Within transition-state theory on rev-vdW-DF2//r2SCAN+rVV10, the reaction [C4H9S]* + MoO2(acac)2 → acac* + [C4H9S]MoO2(acac) (MoO2(acac)2 = bis(acetylacetonato)dioxomolybdenum) at a full inhibitor layer of butanethiol (bound by BuSH → C4H9S* + ½ H2; 5.6 per nm²), less one molecule per cell, on clean TiN(100) surface (at a gas pressure of 10 Pa, in a 1.78 nm² simulation cell) (remark: not checked against measurements; a higher saddle may lie on the way; a structure isn't fully relaxed; from a constrained structure, not a true saddle; its electronic state is in doubt; other bonds change too; the reference layer relaxed to a lower form; with estimated vibrations) is found to have a log₁₀ of the net reaction rate per surface site (s⁻¹) at 150 °C, side reactions ignored of -41.5, a log₁₀ of the net reaction rate per surface site (s⁻¹) at 250 °C, side reactions ignored of -34.4 and a log₁₀ of the net reaction rate per surface site (s⁻¹) at 350 °C, side reactions ignored of -29.6.

Within transition-state theory on ωB97M-V//r2SCAN+rVV10, the reaction C4H7O2* + H2O → nPrCOOH + OH* at a full inhibitor layer of butanoic acid (bound by nPrCOOH + NH2* → C4H7O2* + NH3; 4.3 per nm²) on non-crystalline Si3N4 with 4.3 surface NH2 and 4.3 surface NH per square nanometer (at a gas pressure of 10 Pa, in a 1.16 nm² simulation cell) (remark: r2SCAN+rVV10 missed its lab check on layers' densities and losses; a higher saddle may lie on the way; a lower path may exist; an unconfirmed saddle; its edge-sharing tetrahedra may be unusually reactive; one patch of a glass that a learned potential made; the loss may only thin the layer; the slab has a lower form; with estimated vibrations) is found to have a log₁₀ of the net reaction rate per surface site (s⁻¹) at 150 °C, side reactions ignored of -2.8, a log₁₀ of the net reaction rate per surface site (s⁻¹) at 250 °C, side reactions ignored of -1.7, a log₁₀ of the net reaction rate per surface site (s⁻¹) at 350 °C, side reactions ignored of -0.9 and a log₁₀ of the net reaction rate per surface site (s⁻¹) at 450 °C, side reactions ignored of -0.2.

The reaction Hf(NMe2)4 → HfC8H24N4(H)* (in which the surface's O-H bond parts, with what it took from the surface in brackets; Hf(NMe2)4 = tetrakis(dimethylamido)hafnium) at a full inhibitor layer of benzoic acid (bound by PhCOOH + OH* → C7H5O2* + H2O; 5.0 per nm²), less one molecule per cell, on a-HfO2 slab with 6.7 surface OH per nm² (at a gas pressure of 10 Pa, in a 1.19 nm² simulation cell) was studied in transition-state theory on rev-vdW-DF2//r2SCAN+rVV10 (remark: not checked against measurements; from a constrained structure, not a true saddle; one patch of a glass that a learned potential made; the product can fall back, so it assumes a further step that takes 1 s; with estimated vibrations), where its log₁₀ of the net reaction rate per surface site (s⁻¹) at 150 °C, side reactions ignored equals -22.8, its log₁₀ of the net reaction rate per surface site (s⁻¹) at 250 °C, side reactions ignored equals -22.4 and its log₁₀ of the net reaction rate per surface site (s⁻¹) at 350 °C, side reactions ignored equals -22.2.

Within transition-state theory on optB88-vdW//r2SCAN+rVV10, the reaction Ru(EtCp)2 → C14H17Ru* + H* (by C-H scission; Ru(EtCp)2 = bis(ethylcyclopentadienyl)ruthenium) at a full inhibitor layer of butylsilane (bound by SiH3(nBu) → SiC4H11* + ½ H2; 6.1 per nm²) on clean (111) facet of Cu (at a gas pressure of 10 Pa, in a 1.48 nm² simulation cell) (remark: not checked against measurements; a surface atom is drawn up, over an unknown barrier; from a constrained structure, not a true saddle; the final products' energy is unknown; with estimated vibrations) is found to have a log₁₀ of the net reaction rate per surface site (s⁻¹) at 150 °C, side reactions ignored of -48.0, a log₁₀ of the net reaction rate per surface site (s⁻¹) at 250 °C, side reactions ignored of -39.0 and a log₁₀ of the net reaction rate per surface site (s⁻¹) at 350 °C, side reactions ignored of -32.8.

The reaction Hf(OtBu)4 → Hf(OtBu)3* + OtBu* (Hf(OtBu)4 = tetrakis(tert-butoxo)hafnium) at a full inhibitor layer of butanethiol (bound by BuSH → C4H9S* + ½ H2; 6.1 per nm²) on clean (110) facet of W (at a gas pressure of 10 Pa, in a 1.48 nm² simulation cell) was studied in transition-state theory on r2SCAN+rVV10 (remark: not checked against measurements; a surface atom is drawn up, over an unknown barrier; from a constrained structure, not a true saddle; the final products' energy is unknown; with estimated vibrations), where its log₁₀ of the net reaction rate per surface site (s⁻¹) at 150 °C, side reactions ignored equals -119.6, its log₁₀ of the net reaction rate per surface site (s⁻¹) at 250 °C, side reactions ignored equals -98.2 and its log₁₀ of the net reaction rate per surface site (s⁻¹) at 350 °C, side reactions ignored equals -83.6.

Within transition-state theory on r2SCAN+rVV10, the reaction Ru(EtCp)2 → C14H17Ru* + H* (by C-H scission, on the surface's metal atoms; Ru(EtCp)2 = bis(ethylcyclopentadienyl)ruthenium) at a full inhibitor layer of butanethiol (bound by BuSH → C4H9S* + ½ H2; 5.7 per nm²) on (2×2) oxygen-covered Ru(0001) surface (¼ ML in threefold hcp sites) (at a gas pressure of 10 Pa, in a 1.76 nm² simulation cell) (remark: not checked against measurements; from a constrained structure, not a true saddle; the final products' energy is unknown; with estimated vibrations) is found to have a log₁₀ of the net reaction rate per surface site (s⁻¹) at 150 °C, side reactions ignored of -60.8, a log₁₀ of the net reaction rate per surface site (s⁻¹) at 250 °C, side reactions ignored of -49.2 and a log₁₀ of the net reaction rate per surface site (s⁻¹) at 350 °C, side reactions ignored of -41.4.

Within transition-state theory on optB88-vdW//r2SCAN+rVV10, the reaction [C4H9S]* + Ru(EtCp)2 → EtCp* + [C4H9S]Ru(EtCp) (Ru(EtCp)2 = bis(ethylcyclopentadienyl)ruthenium) at a full inhibitor layer of butanethiol (bound by BuSH → C4H9S* + H*; 0.7 per nm²) on dried amorphous SiO2, with strained, exposed Si and 1.4 free OH per nm² (1.45 nm² cell, gas at 10 Pa) (remark: not checked against measurements; from a constrained structure, not a true saddle; one patch of a glass that a learned potential made; the slab has a lower form; with estimated vibrations) is found to have a log₁₀ of the net reaction rate per surface site (s⁻¹) at 150 °C, side reactions ignored of -25.8, a log₁₀ of the net reaction rate per surface site (s⁻¹) at 250 °C, side reactions ignored of -21.5 and a log₁₀ of the net reaction rate per surface site (s⁻¹) at 350 °C, side reactions ignored of -18.6.

Within transition-state theory on optB88-vdW//r2SCAN+rVV10, the reaction [C5H14NSi]* + Si(OH)(OtBu)3 → OH* + [C5H14NSi]Si(OtBu)3* (Si(OH)(OtBu)3 = tris(tert-butoxy)(hydroxy)silane) at a full inhibitor layer of (dimethylamino)trimethylsilane (bound by SiMe3(NMe2) → SiC5H14N* + ½ H2; 2.0 per nm²) on clean (110) facet of Mo (at a gas pressure of 10 Pa, in a 1.54 nm² simulation cell) (remark: not checked against measurements; from a constrained structure, not a true saddle; the final products' energy is unknown; with estimated vibrations) is found to have a log₁₀ of the net reaction rate per surface site (s⁻¹) at 150 °C, side reactions ignored of -38.1, a log₁₀ of the net reaction rate per surface site (s⁻¹) at 250 °C, side reactions ignored of -31.5 and a log₁₀ of the net reaction rate per surface site (s⁻¹) at 350 °C, side reactions ignored of -27.0.

The reaction Ru(EtCp)2 → C14H17Ru* + H* (by C-H scission; Ru(EtCp)2 = bis(ethylcyclopentadienyl)ruthenium) at a full inhibitor layer of butylphosphonic acid (bound by BuPO3H2 + OH* → PC4H10O3* + H2O; 3.8 per nm²), less one molecule per cell, on OH-terminated disordered RuO2 layer on Ru(0001) at 3.8 OH/nm², modelling native ruthenium oxide (at a gas pressure of 10 Pa, in a 1.57 nm² simulation cell) was studied in transition-state theory on optB88-vdW//r2SCAN+rVV10 (remark: not checked against measurements; a higher saddle may lie on the way; an unconfirmed saddle; its electronic state is in doubt; one patch of a glass that a learned potential made; the product can fall back, so it assumes a further step that takes 1 s; the reference layer relaxed to a lower form; with estimated vibrations), where its log₁₀ of the net reaction rate per surface site (s⁻¹) at 150 °C, side reactions ignored equals -24.3, its log₁₀ of the net reaction rate per surface site (s⁻¹) at 250 °C, side reactions ignored equals -22.3 and its log₁₀ of the net reaction rate per surface site (s⁻¹) at 350 °C, side reactions ignored equals -21.1.

The reaction HfCl4 → HfCl3* + Cl* at a full inhibitor layer of butylphosphonic acid (bound by BuPO3H2 → PC4H10O3* + ½ H2; 5.2 per nm²) on bare cubic TaN(100), distorted (1.54 nm² cell, gas at 10 Pa) was studied in transition-state theory on r2SCAN+rVV10 (remark: not checked against measurements; a structure isn't fully relaxed; from a constrained structure, not a true saddle; its electronic state is in doubt; the final products' energy is unknown; the ideal slab's distortion is peculiar to this cell; with estimated vibrations), where its log₁₀ of the net reaction rate per surface site (s⁻¹) at 150 °C, side reactions ignored equals -74.2, its log₁₀ of the net reaction rate per surface site (s⁻¹) at 250 °C, side reactions ignored equals -60.2 and its log₁₀ of the net reaction rate per surface site (s⁻¹) at 350 °C, side reactions ignored equals -50.7.

Within transition-state theory on r2SCAN+rVV10, the reaction CoCp(CO)2 → Co(CO)2* + C5H5* (CoCp(CO)2 = dicarbonyl(cyclopentadienyl)cobalt) on clean (0001) facet of Co (at a gas pressure of 10 Pa, in a 0.84 nm² simulation cell) (remark: this method missed its lab check on sticking probabilities; a higher saddle may lie on the way; a lower path may exist; a structure isn't fully relaxed; an unconfirmed saddle; other bonds change too; the product can fall back, so it assumes a further step that takes 1 s; with estimated vibrations) is found to have a log₁₀ of the net reaction rate per surface site (s⁻¹) at 150 °C, side reactions ignored of 3.3, a log₁₀ of the net reaction rate per surface site (s⁻¹) at 250 °C, side reactions ignored of 2.8, a log₁₀ of the net reaction rate per surface site (s⁻¹) at 350 °C, side reactions ignored of 2.5 and a log₁₀ of the net reaction rate per surface site (s⁻¹) at 450 °C, side reactions ignored of 2.2.

The reaction Ru(EtCp)(NC4H4) → Ru(NC4H4)* + EtCp* (Ru(EtCp)(NC4H4) = (ethylcyclopentadienyl)(pyrrolyl)ruthenium) on bare Pt(111) (1.07 nm² cell, gas at 10 Pa) was studied in transition-state theory on optB88-vdW//r2SCAN+rVV10 (remark: r2SCAN+rVV10 missed its lab check on sticking probabilities; a lower, reacted state exists; crowded by its periodic images; its electronic state is in doubt; with estimated vibrations), where its log₁₀ of the net reaction rate per surface site (s⁻¹) at 150 °C, side reactions ignored equals 2.7, its log₁₀ of the net reaction rate per surface site (s⁻¹) at 250 °C, side reactions ignored equals 3.1, its log₁₀ of the net reaction rate per surface site (s⁻¹) at 350 °C, side reactions ignored equals 2.6 and its log₁₀ of the net reaction rate per surface site (s⁻¹) at 450 °C, side reactions ignored equals 1.8.